Simulation summary

1. interstitial O at the Σ5 (210)[001] symmetric tilt grain boundary in rock-salt TiN, area per solute atom of 0.80 nm²: DFT-PBEsol (remark: not checked against measurements) segregation energy from an interstitial site in bulk TiN (negative if bound) (most stable site) -5.21 eV